crystal; system; theory; remark; result
SiI4 adsorbed on hydroxylated monoclinic HfO2(-111), with 2.3 terminal OH and 2.3 bridging OH per nm²; coverage 0.76 per nm², intact; r2SCAN+rVV10; "partly dissociated, with a bond stretched by over 18%; at best metastable, as a reacted form is lower in r2SCAN+rVV10"; "total Bader charge summed over the adsorbate atoms, net of nuclear charge 0.19 e; vacuum-level change caused by the adsorbate 0.43 eV"
CO2 adsorbed on the bare (110) facet of Mo; molecular adsorption, coverage 0.89 nm⁻²; r2SCAN+rVV10; at best metastable, as a reacted form is lower in r2SCAN+rVV10; "total Bader charge summed over the adsorbate atoms, net of nuclear charge -1.53 e; ΔΦ 0.20 eV"
CoCp(CO) adsorbed on Co/Si-terminated CoSi2(110); -; rev-vdW-DF2; -; "q_Bader(ads) -0.20 e; ΔΦ (after minus before adsorption) at one adsorbate per 1.21 nm² -0.61 eV; highest harmonic vibrational frequency of the adsorbate 3161 1/cm"
CH3 adsorbed on the Ir(111) surface precovered with 5.8 × 10^14 CH3C/cm²; 1.03 nm² surface supercell; rev-vdW-DF2; -; "q_Bader(ads) -0.17 e; Δφ on adsorption -0.01 eV; highest harmonic vibrational frequency of the adsorbate 3021 1/cm"
cyclo[C(C(C)(CH2))CHCHCCHCH] adsorbate on the (10-11) surface of ruthenium; -; rev-vdW-DF2; -; "q_Bader(ads) -1.32 e; ΔΦ (after minus before adsorption) at one adsorbate per 0.93 nm² -0.87 eV; highest harmonic vibrational frequency of the adsorbate 3124 1/cm"
Al(CH3)3/NiAl(110) adsorption system (Al/Ni-terminated, 7.5 CH3/nm² preadsorbed); 0.94 nm² surface supercell; rev-vdW-DF2; -; "q_Bader(ads) -0.02 e; Δφ on adsorption 0.37 eV; highest harmonic vibrational frequency of the adsorbate 2991 1/cm"
Ti(N(CH3)2)Cp adsorbed on Si-terminated C54-TiSi2(111); -; rev-vdW-DF2; -; "q_Bader(ads) 0.20 e; ΔΦ (after minus before adsorption) at one adsorbate per 1.36 nm² -0.81 eV; highest harmonic vibrational frequency of the adsorbate 3161 1/cm"
C2H5 adsorbed on Si-terminated NbSi2(10-12); -; rev-vdW-DF2; -; "q_Bader(ads) -0.65 e; ΔΦ (after minus before adsorption) at one adsorbate per 1.53 nm² -0.36 eV; highest harmonic vibrational frequency of the adsorbate 3011 1/cm"
GeCl4 on α-cristobalite SiO2(101) with 2.4 trimethylsiloxy and 2.4 OH groups per nm²; molecular adsorption, coverage 0.61 nm⁻²; r2SCAN+rVV10; "distant slab atoms move, so it may depend on the cell's size; one of several forms of this termination"; "total Bader charge summed over the adsorbate atoms, net of nuclear charge 0.01 e; vacuum-level change caused by the adsorbate 0.06 eV"
phenol adsorbed on hydroxylated anatase TiO2(001), with 4.7 terminal OH per nm²; molecular adsorption, coverage 0.78 nm⁻²; r2SCAN+rVV10; the real surface's reconstruction is left out; "total Bader charge summed over the adsorbate atoms, net of nuclear charge 0.03 e; vacuum-level change caused by the adsorbate 0.12 eV"
atomic B on the mixed Al/Sc-terminated Al3Sc(111) surface; -; rev-vdW-DF2; "the surface itself rearranges; an adsorbed atom has sunk below the surface"; "q_Bader(ads) -2.52 e; ΔΦ (after minus before adsorption) at one adsorbate per 1.16 nm² 0.01 eV; highest harmonic vibrational frequency of the adsorbate 525 1/cm"
cyclo[CH2CH2CHCHCH] adsorbed on θ-phase CuAl2(001) with Al termination; -; rev-vdW-DF2; -; "q_Bader(ads) -1.96 e; ΔΦ (after minus before adsorption) at one adsorbate per 1.46 nm² 0.01 eV; highest harmonic vibrational frequency of the adsorbate 2964 1/cm"
Hf(NEtMe)4 adsorbed on bare cubic TaN(100), distorted; molecular adsorption, coverage 0.65 nm⁻²; r2SCAN+rVV10; "the thin slab distorts; the surface is metastable, as it has a lower form"; "total Bader charge summed over the adsorbate atoms, net of nuclear charge -0.23 e; ΔΦ -1.03 eV"
HfCp2Cl2 adsorbed on diamond(100)-(2×1), with one H on each dimer atom; molecular adsorption, coverage 0.99 nm⁻²; r2SCAN+rVV10; -; "total Bader charge summed over the adsorbate atoms, net of nuclear charge -0.01 e; vacuum-level change caused by the adsorbate 0.34 eV"
CHCH(O)CHCHC adsorbate on W(110); -; rev-vdW-DF2; -; "q_Bader(ads) -2.59 e; ΔΦ (after minus before adsorption) at one adsorbate per 1.14 nm² -0.56 eV; highest harmonic vibrational frequency of the adsorbate 3013 1/cm"
cyclo[CCHCHCHCH] adsorbed on Rh(211); -; rev-vdW-DF2; -; "q_Bader(ads) -0.36 e; ΔΦ (after minus before adsorption) at one adsorbate per 1.07 nm² -0.55 eV; highest harmonic vibrational frequency of the adsorbate 3061 1/cm"
NH on the Si-terminated tetragonal MoSi2(112) surface at an initial N coverage of 9.7 atoms/nm²; 1.24 nm² surface supercell; rev-vdW-DF2; "the surface itself rearranges; the layer has a lower arrangement that the search missed; may include a further rebuilding of the surface"; "q_Bader(ads) -1.48 e; Δφ on adsorption -0.20 eV; highest harmonic vibrational frequency of the adsorbate 3522 1/cm"
AlEt3 adsorbed on TiN(111), with a full layer of O in the places of the next N, and H on one O in three; molecular adsorption, coverage 1.08 nm⁻²; r2SCAN+rVV10; an idealized termination; "total Bader charge summed over the adsorbate atoms, net of nuclear charge 0.11 e; ΔΦ 0.99 eV"
SiMe3(OMe) adsorbed on bare Cu2O(111); molecular adsorption, coverage 0.81 nm⁻²; r2SCAN+rVV10; -; "total Bader charge summed over the adsorbate atoms, net of nuclear charge 0.05 e; vacuum-level change caused by the adsorbate -0.96 eV"
NH3 adsorbed on Si(100)-(2×1), with one Cl on each dimer atom; coverage 0.85 per nm², intact; r2SCAN+rVV10; -; "total Bader charge summed over the adsorbate atoms, net of nuclear charge 0.02 e; vacuum-level change caused by the adsorbate -0.33 eV"
H2O2 adsorbed on fluorinated α-Al2O3(0001), with 15.3 bridging F per nm²; coverage 0.73 per nm², intact; r2SCAN+rVV10; -; "total Bader charge summed over the adsorbate atoms, net of nuclear charge 0.01 e; vacuum-level change caused by the adsorbate 0.10 eV"
CH3CHCH adsorbate on Si-terminated RhSi(011) with the MnP structure (lattice axes b < a < c); -; rev-vdW-DF2; -; "q_Bader(ads) -0.66 e; ΔΦ (after minus before adsorption) at one adsorbate per 1.58 nm² -0.24 eV; highest harmonic vibrational frequency of the adsorbate 3024 1/cm"
Ni(CH2CHCH2)(CH2CCH2) adsorbed on Ni-terminated δ-Ni2Si(100) (axes b < a < c); -; rev-vdW-DF2; -; "q_Bader(ads) -0.55 e; ΔΦ (after minus before adsorption) at one adsorbate per 1.05 nm² -0.55 eV; highest harmonic vibrational frequency of the adsorbate 3067 1/cm"
ZnMe2 adsorbed on bare Ge(100), with buckled dimers (p(2×2)); coverage 0.78 per nm², intact; r2SCAN+rVV10; at best metastable, as a reacted form is lower in r2SCAN+rVV10; "total Bader charge summed over the adsorbate atoms, net of nuclear charge 0.00 e; vacuum-level change caused by the adsorbate -0.23 eV"
SiH3(NMe2) on the adsorbate-free Cu(111) surface; molecular adsorption, coverage 1.14 nm⁻²; r2SCAN+rVV10; -; "total Bader charge summed over the adsorbate atoms, net of nuclear charge -0.08 e; ΔΦ -1.06 eV"
NH2 adsorbed on the (110) facet of Mo3Si with Si as the terminating layer; -; rev-vdW-DF2; -; "q_Bader(ads) -0.69 e; ΔΦ (after minus before adsorption) at one adsorbate per 1.35 nm² -0.32 eV; highest harmonic vibrational frequency of the adsorbate 3437 1/cm"
CHF3 adsorbed on β-Si3N4(0001) with 6.0 OH and 6.0 NH per nm²; coverage 0.67 per nm², intact; r2SCAN+rVV10; the surface is metastable, as it has a lower form; "total Bader charge summed over the adsorbate atoms, net of nuclear charge -0.01 e; vacuum-level change caused by the adsorbate -0.16 eV"
CH3C(CH3)NCHCH adsorbed on Si-terminated NiSi2(111); -; rev-vdW-DF2; -; "q_Bader(ads) -1.84 e; ΔΦ (after minus before adsorption) at one adsorbate per 1.15 nm² -0.72 eV; highest harmonic vibrational frequency of the adsorbate 3064 1/cm"
HfCl4 adsorbed on bare β-Mo2N(001); coverage 0.69 per nm², intact; r2SCAN+rVV10; the surface is metastable, as it has a lower form; "total Bader charge summed over the adsorbate atoms, net of nuclear charge -0.79 e; ΔΦ 0.25 eV"